Simulation summary

At the HISS level, AuCoCuNi₂ (P4mm) (+1.6% biaxial strain parallel to (001)) shows a calculated electronic band gap of 0.00 eV. According to B1WC, In4AlP2Sb3 (Imm2) (on the lattice of In4AlAs2Sb3) has a calculated electronic band gap of 0.41 eV. According to r2SCAN+D3(BJ), CS14 (R-3m) has a calculated electronic band gap of 2.63 eV. According to PBEsol+D3(BJ), Cl₆InTl (C2) (-2.4% biaxial strain parallel to (001)) has a calculated electronic band gap of 2.59 eV. According to optB88-vdW, Sr3SnSe (Pm-3m) has a calculated electronic band gap of 0.00 eV. According to vdW-DF2, Ba₂MnS₃ (Pnma) (with the lattice vectors of Ba₂ZnS₃) has a calculated electronic band gap of 0.54 eV. According to HSE06, FeGaO₄ (I4₁md) has a calculated electronic band gap of 0.62 eV. At the HSE06 level, AlInPt₆ (P4/mmm) shows a calculated electronic band gap of 0.00 eV. At the r2SCAN+D3(BJ) level, GeNb₂Sn₃ (Fdd2) shows a calculated electronic band gap of 0.00 eV. At the HSE06 level, MoNbO₅ (Pmma) (with the lattice vectors of IrMoO₅) shows a calculated electronic band gap of 0.00 eV. At the r2SCAN level, LaCoSi2 (Cmcm) (on the lattice of LaCoGe2) shows a calculated electronic band gap of 0.00 eV. According to r2SCANh, HInO (P-1) has a calculated electronic band gap of 1.19 eV. At the AM05 level, Pt₂S₃Se₃Ti (R3) (with the lattice vectors of TiSn₂S₃Se₃) shows a calculated electronic band gap of 0.86 eV. At the sX-LDA level, Be₂P₃SbSi₂ (C2) (with the lattice vectors of Be₂Si₂P₃As) shows a calculated electronic band gap of 0.86 eV. At the HSE06 level, K4TlInCl6 (C2/m) shows a calculated electronic band gap of 4.27 eV. According to evGW0@r2SCAN, GeI₄Tl₂ (I4/mmm) has a calculated electronic band gap of 1.14 eV.